[TPSS] antimonselite (Sb2Se3), 2D form, 2 layers: harmonic average of the effective mass of holes over crystal directions = 0.666 m₀
[GGA-PBEsol] SnGeSi8C10 (Pm): harmonic average of the effective mass of holes over crystal directions = 0.616 m₀, E_mix (ref. SnSi4C5 and GeSi4C5, both R3m) = 0.436 meV per atom
[PBE+D3(BJ)] H4MgZnO4 (C2/m) (remark: doubtful): harmonic average of the effective mass of holes over crystal directions = 1.346 m₀
[GGA-PBEsol] HfPtS2Se2 (Pm), 2D form, 1 layer: harmonic average of the effective mass of holes over crystal directions = 0.304 m₀
[r²SCAN+D3(BJ)-ATM] GaTeCl (Pnnm): harmonic average of the effective mass of holes over crystal directions = 0.375 m₀
[RPBE] Mo2SeS3, 2D form: harmonic average of the effective mass of holes over crystal directions = 0.600 m₀
[GGA-PBE] HfGeSi4N8 (Pm): harmonic average of the effective mass of holes over crystal directions = 1.317 m₀
[GGA-PBEsol] Si2GeO6 (C222) (remark: doubtful): harmonic average of the effective mass of holes over crystal directions = 2.996 m₀